crystal, space group, case, functional, calculated band gap [eV], observed
In₄Ga₃BN₈, "Pm, #6", -, HSE06@PBE, 1.27, -
Na₃SI, "Pm3̄m, #221", -, GW (G₀W₀@PBE), 4.16, -
LiNbO3-type zinc tin trioxide, "R3c, #161", -, DFT-PBEsol, 1.25, band gap = 3.4 eV
MnOBr, -, sheet, DFT-HSE06, 0.00, -